Formula & Space group & Functional & Permittivity at 633 nm (ε1) & Permittivity at 633 nm (ε2) \\
\hline
Sc$_5$TiAs$_6$ & C2/m & DFT (r2SCAN) & 9.9 & 14 \\
LaZn$_2$Ga$_5$ & Immm & DFT (r2SCAN) & -20 & 32 \\